Within DFT-r2SCAN, an O vacancy with added H and F near the a-SiO2/a-InGaZnO4 interface (model 2) (2.3 Å deep in a-InGaZnO4, measured from interface 1) (remark: one site in one model; the defect moves or rebonds away from this site; an unsure charge correction; a lower structure may be missing; not checked against measurements) is found to have a passivation reaction energy (negative if exothermic) exchanging atoms with H2 molecules and F2 molecules, Fermi level at mid-gap of amorphous InGaZnO4 of -3.58 eV and a passivation reaction energy (negative if exothermic) from HF (Fermi level at mid-gap of amorphous InGaZnO4) of -0.76 eV.

an O vacancy plus added H and F near the interface between amorphous Al2O3 and the amorphous InGaZnO4 beneath it (0.2 Å deep in a-InGaZnO4, measured from interface 1) was studied in DFT-HSE06 (remark: one site in one model; a lower structure may be missing; not checked against measurements), where its passivation reaction energy (negative if exothermic) exchanging atoms with H2 molecules and F2 molecules, Fermi level at mid-gap of amorphous InGaZnO4 equals -4.84 eV and its passivation reaction energy (negative if exothermic) from HF (Fermi level at mid-gap of amorphous InGaZnO4) equals -1.93 eV.